α-cristobalite SiO2(101) with 4.9 single silanols per nm², band of the O-H stretch of OH bonded to B (one mode per cell) at the reacting site before the step B-O-H* + Hf(NMe2)4 → B-O-Hf(NMe2)3* + HNMe2 (earlier: BCl3 binds at O-H and loses Cl as HCl, then H2O replaces the grafted group's Cl with OH, releasing HCl (twice)), 1.6 nm² cell by r2SCAN+rVV10 (remark: not checked against measurements) → absolute IR intensity A per cell (E-field perpendicular to the surface) 39 km/mol